Computed values

formula & space group & system & theory & result \\
\hline
CoCuSi2 & Pmn21 & (100) surface, 6.8 Å film & DFT-PBEsol & work function φ 4.84 eV \\
Lu4ScGaAl2O12 & R3, #146 & - & DFT-PBEsol & directionally averaged hole effective mass (harmonic mean) 1.819 m_e; arithmetic mean of the Voigt and Reuss shear moduli 80.39 GPa; Young's modulus E in the Hill approximation 210.3 GPa; elastic modulus C11 324.0 GPa; elastic modulus C12 155.3 GPa; elastic modulus C13 119.4 GPa \\